With GGA-PBE, we obtain for the neutral point defect Alᵢ in ordered Ga₀.₂Al₀.₈As (space group No. 8) (30-atom supercell) (remark: doubtful) a total spin moment ms of the cell of 0.334 Bohr magnetons and a largest atomic spin magnetic moment of 0.020 Bohr magnetons.
With GGA-PBEsol, we obtain for the point defect Ti_Ta in ordered LiTa₀.₅Nb₀.₅O₃ (space group No. 146) (1 of 4 replaced) a total spin moment ms of the cell of 1 Bohr magnetons and a largest atomic spin magnetic moment of 0.143 Bohr magnetons.
Calculations on the point defect Se_Br in a sheet of AuBr (1 of 18 replaced) with r2SCAN+D3(BJ)-ATM (remark: doubtful: the moment doesn't fit the electron count, so bands are partly filled on this k-mesh) yield a total spin moment ms of the cell of 0.754 Bohr magnetons and a largest atomic spin magnetic moment of 0.220 Bohr magnetons.
With PBEsol+U, we obtain for the point defect Re_Nb in sulvanite Cu₃NbSe₄ (space group No. 215) (1 of 4 replaced) a total spin moment ms of the cell of 1.998 Bohr magnetons and a largest atomic spin magnetic moment of 1.135 Bohr magnetons.
With r2SCAN meta-GGA, we obtain for the point defect Bi_Se (site 2 of 2) in ordered CdSe₀.₈Te₀.₂ (space group No. 119) (with 25% bismuth) (remark: doubtful) a total spin moment ms of the cell of 0.333 Bohr magnetons and a largest atomic spin magnetic moment of 0.203 Bohr magnetons.
With GGA-PBEsol, we obtain for the point defect Pb_Al in rhombohedral perovskite BiAlO₃ (1 of 8 replaced) a total spin moment ms of the cell of 0.997 Bohr magnetons and a largest atomic spin magnetic moment of 0.227 Bohr magnetons.
With rVV10, we obtain for a neutral B interstitial in BN (space group P-6m2) (48-atom cell) a total spin moment ms of the cell of 1 Bohr magnetons and a largest atomic spin magnetic moment of 0.158 Bohr magnetons.
With r2SCAN meta-GGA, we obtain for Bi substituting for Te in Cd3S2Te (space group P3m1) (under -3% of biaxial strain in the (0001) plane (on the ordered crystal's own axes), 1 in 4) (remark: doubtful: the moment doesn't fit the electron count, so bands are partly filled on this k-mesh) a total spin moment ms of the cell of 0.667 Bohr magnetons and a largest atomic spin magnetic moment of 0.206 Bohr magnetons.
Calculations on the point defect N_O (site 3 of 3) in ordered Ge₀.₇₅Si₀.₂₅O₂ (space group No. 65) (1 of 16 replaced) with vdW-DF-cx yield a total spin moment ms of the cell of 1 Bohr magnetons and a largest atomic spin magnetic moment of 0.788 Bohr magnetons.
Calculations on a neutral Zn vacancy (next to 3 S and 1 Se) in Zn5S4Se (space group I-4) (30-atom cell) with GGA-PBE (remark: doubtful: the moment doesn't fit the electron count, so bands are partly filled on this k-mesh) yield a total spin moment ms of the cell of 1.175 Bohr magnetons and a largest atomic spin magnetic moment of 0.203 Bohr magnetons.
With r2SCAN meta-GGA, we obtain for Al substituting for Si in 3C-SiC (space group F-43m) (1 in 27) (remark: doubtful: the moment doesn't fit the electron count, so bands are partly filled on this k-mesh) a total spin moment ms of the cell of 0.778 Bohr magnetons and a largest atomic spin magnetic moment of 0.047 Bohr magnetons.
Calculations on the point defect Ag_Mg in CdI2-type MgCl₂ (1 of 9 replaced) with DFT-LDA yield a total spin moment ms of the cell of 1 Bohr magnetons and a largest atomic spin magnetic moment of 0.319 Bohr magnetons.
With revTPSS, we obtain for the point defect Pb_Al in GaAlO₃ (space group No. 148) (1 of 8 replaced) a total spin moment ms of the cell of 0.926 Bohr magnetons and a largest atomic spin magnetic moment of 0.249 Bohr magnetons.
With GGA-PBE, we obtain for N substituting for O (next to 1 Hf and 2 Zr) in HfZr2TiO8 (space group C222) (12.5% N) a total spin moment ms of the cell of 1 Bohr magnetons and a largest atomic spin magnetic moment of 0.258 Bohr magnetons.
Calculations on the point defect N_O (site 2 of 3) in KLaTi₂O₆ (space group No. 123) (with 8.33% nitrogen) with DFT-LDA yield a total spin moment ms of the cell of 1 Bohr magnetons and a largest atomic spin magnetic moment of 0.432 Bohr magnetons.
With r2SCAN meta-GGA, we obtain for the point defect Se_Cl in matlockite-type SrFCl (space group No. 129) (1 of 8 replaced) a total spin moment ms of the cell of 0.998 Bohr magnetons and a largest atomic spin magnetic moment of 0.505 Bohr magnetons.
Calculations on the point defect Fe_Zr in cubic perovskite BaZrO₃ (with 14.3% iron) with GGA-PBEsol yield a total spin moment ms of the cell of 4 Bohr magnetons and a largest atomic spin magnetic moment of 3.442 Bohr magnetons.
Calculations on the point defect Sb_Ge in ilmenite-type MnGeO₃ (1 of 8 replaced) with GGA-PBEsol yield a total spin moment ms of the cell of 0.926 Bohr magnetons and a largest atomic spin magnetic moment of 3.933 Bohr magnetons.
Calculations on the neutral point defect Fᵢ in 3R-AgInO₂ (28-atom supercell) with r2SCAN+D3(BJ) yield a total spin moment ms of the cell of 0.999 Bohr magnetons and a largest atomic spin magnetic moment of 0.136 Bohr magnetons.
With vdW-DF2, we obtain for the neutral point defect Hᵢ in MgNiO₂ (space group No. 12) (24-atom supercell) (remark: doubtful: the moment doesn't fit the electron count, so bands are partly filled on this k-mesh) a total spin moment ms of the cell of 9.905 Bohr magnetons and a largest atomic spin magnetic moment of 1.570 Bohr magnetons.
With RPBE, we obtain for a neutral In vacancy in InGaPAs (space group R3m) (28-atom cell) (remark: doubtful) a total spin moment ms of the cell of 0.466 Bohr magnetons and a largest atomic spin magnetic moment of 0.059 Bohr magnetons.
Calculations on the point defect Sb_Mo (next to 6 S) in MoSSe (space group No. 187) (1 of 8 replaced) with HSEsol (remark: doubtful) yield a total spin moment ms of the cell of 0.500 Bohr magnetons and a largest atomic spin magnetic moment of 0.094 Bohr magnetons.
With RPBE, we obtain for the point defect F_O (site 1 of 4) in ScAlTa₂O₈ (space group No. 44) (1 of 24 replaced) (remark: doubtful) a total spin moment ms of the cell of 0.000 Bohr magnetons and a largest atomic spin magnetic moment of 0.000 Bohr magnetons.
Calculations on the point defect Sn_Ti in a sheet of TiCl₃ (with 25% tin) with GGA-PBE yield a total spin moment ms of the cell of 2 Bohr magnetons and a largest atomic spin magnetic moment of 0.694 Bohr magnetons.